Computed values

## cubic HfCo2Zn (space group Fm-3m)
r²SCAN results
formation enthalpy: -0.2 eV atom⁻¹